Simulation summary

Within G₀W₀@r2SCAN, with spin-orbit coupling where it matters, at 300 K, In2AlP3 (#44) (start: r²SCAN, carriers: holes) is found to have a G0W0 hole density-of-states effective mass of 0.62 mₑ.